MoTe₄W (space group C2/m, No. 12) by rev-vdW-DF2 (remark: doubtful) -> hole effective mass (harmonic mean over directions) 1.528 m_0
In₄S₂SeTe (space group Pm, No. 6), 2D form, layer count 2 by rev-vdW-DF2 -> hole effective mass (harmonic mean over directions) 0.279 m_0
SrBiSbO6 (space group P312) by DFT (r2SCAN) -> hole effective mass (harmonic mean over directions) 4.041 m_0, Hill-averaged shear modulus GH 43.23 GPa, VRH Young's modulus 112.0 GPa, maximum zone-centre phonon frequency ω_max of the modelled cell 642.6 cm-1, mixing energy relative to SrBi₂O₆ and SrSb₂O₆ in the P-31m structure 3.962 meV atom⁻¹, ν_VRH 0.296
S₂Se₂TeZn₅ (space group I-4m2, No. 119) by PBE+D3(BJ) (remark: doubtful) -> hole effective mass (harmonic mean over directions) 0.273 m_0
half-Heusler NiSbY by DFT (r2SCAN) -> hole effective mass (harmonic mean over directions) 0.227 m_0, maximum zone-centre phonon frequency ω_max of the modelled cell 207.1 cm-1
Mg2AlInP2O10 (space group P21) by DFT (r2SCAN) (remark: doubtful) -> hole effective mass (harmonic mean over directions) 4.853 m_0
Bi₃Lu₂O₉Y (space group P31m, No. 157) by DFT-PBE -> hole effective mass (harmonic mean over directions) 0.556 m_0
Mg4SnGeSi2N8 (space group P1) by DFT-PBEsol -> hole effective mass (harmonic mean over directions) 1.690 m_0, Hill-averaged shear modulus GH 84.28 GPa, VRH Young's modulus 214.4 GPa, maximum zone-centre phonon frequency ω_max of the modelled cell 844.0 cm-1, mixing energy relative to Mg₂GeSiN₄ and Mg₂SnSiN₄ in the Pc structure 0.717 meV atom⁻¹